According to DFT-r2SCAN, YRuRhSn (F-43m) has a formation energy of -0.65 eV per atom.

According to DFT-HSE06, Sr2Al3 (Cmcm) has a formation energy of -0.22 eV per atom.

According to DFT-PBEsol, Hf3ZrV4C6N2 (Pm) has a formation energy of -0.94 eV per atom.

At the DFT-r2SCAN level, BeHg3S4 (I-42m) shows a formation energy of -0.46 eV per atom.

At the DFT-HSE06 level, Sc2Ag2HfZrS8 (C2/m) shows a formation energy of -1.58 eV per atom.

At the r2SCAN+D3(BJ) level, corundum-type gallium oxide (remark: doubtful: it includes the strain energy of another functional's geometry) shows a formation energy of -2.11 eV per atom. Measurements on Ga2O3 (C2/m) find a formation enthalpy of -1079 kJ/mol, or -2.237 eV/atom.

According to vdW-DF3-opt2, Ba2CN2Br2 (C2/m) has a formation energy of -1.64 eV per atom.

According to DFT-r2SCAN, Cd4Pt4Si3Ge (Pm) has a formation energy of -0.38 eV per atom.

According to DFT-r2SCAN, Mg12Zn2AlGa (P4/mmm) has a formation energy of -0.02 eV per atom.

According to optB88-vdW, Ga5AlP4As2 (Cm) (remark: doubtful: it includes the strain energy of another functional's geometry) has a formation energy of -0.43 eV per atom.

According to DFT-r2SCAN, RuIrO4 (I41md) has a formation energy of -1.08 eV per atom.

At the DFT (LDA) level, BaSi4O9 (P-6c2) (remark: doubtful: it includes the strain energy of another functional's geometry) shows a formation energy of -3.16 eV per atom.

According to DFT-PBEsol, MgAg2I4 (I-42m) has a formation energy of -0.71 eV per atom.

According to HSE06+D3(BJ), a nanosheet of NbSe2IBr (P-1) (number of layers: 1) (remark: doubtful: it includes the strain energy of another functional's geometry) has a formation energy of -0.79 eV per atom.

According to PET-MAD-S 1.6 (machine-learned potential), TiAg4Al (Cmmm) has a formation energy of 0.01 eV per atom.

At the PET-OMat-S (machine-learned potential) level, BaSrIr4CuSb3 (I212121) shows a formation energy of -0.36 eV per atom.

At the LAK level, Sc2Te3 (R-3c) (remark: doubtful: it includes the strain energy of another functional's geometry) shows a formation energy of -1.25 eV per atom.

At the DFT (LDA) level, Ni5As2 (Ibam) (remark: doubtful: it includes the strain energy of another functional's geometry) shows a formation energy of -0.25 eV per atom. In experiments on Ni5As2 (P63cm), the formation enthalpy is -251.1 kJ/mol, or -0.37178 eV/atom (single crystal, 298.15 K).

At the N12 level, La9CoNi2Bi3 (P-3m1) (remark: doubtful: it includes the strain energy of another functional's geometry) shows a formation energy of -0.44 eV per atom.

According to DFT-HSE06, Pb5Se3Te2 (Immm) has a formation energy of -0.53 eV per atom.

According to DFT-HSE06, BaScIrO6 (P312) (remark: doubtful: it includes the strain energy of another functional's geometry) has a formation energy of -1.84 eV per atom.

According to WC, SrCa2Pd2 (P4/mbm) (remark: doubtful: it includes the strain energy of another functional's geometry) has a formation energy of -0.56 eV per atom.

At the DFT-HSE06 level, Y2ZnIn (Fm-3m) (remark: doubtful: it includes the strain energy of another functional's geometry) shows a formation energy of -0.52 eV per atom.

At the DFT-PBEsol level, Sr2Sc2Ag2Te3Se3 (Amm2) shows a formation energy of -1.24 eV per atom.

According to TM, TiVMo2N4 (P-6m2) (remark: doubtful: it includes the strain energy of another functional's geometry) has a formation energy of -0.98 eV per atom.

At the MACE-MPA-0 (machine-learned potential) level, CaNi4Sb2 (P42/mnm) shows a formation energy of -0.33 eV per atom.

At the DFT-PBEsol level, Na2ScSbS4 (P2/m) shows a formation energy of -1.23 eV per atom.

According to DFT (LDA), VNi12Ga3 (P4/mmm) (remark: doubtful: it includes the strain energy of another functional's geometry) has a formation energy of -0.33 eV per atom.

At the r2SCAN+rVV10 level, Cr4AgZnSe8 (F-43m) (remark: doubtful: it includes the strain energy of another functional's geometry) shows a formation energy of -0.75 eV per atom.

At the PET-MAD-S 1.6+D3(BJ) (machine-learned potential) level, YClBr2 (C2/m) shows a formation energy of -2.47 eV per atom.

According to DFT-PBEsol, BiGaO3 (Pcca) has a formation energy of -1.63 eV per atom.

According to AM05, ScVO3 (R-3) (remark: doubtful: it includes the strain energy of another functional's geometry) has a formation energy of -2.91 eV per atom.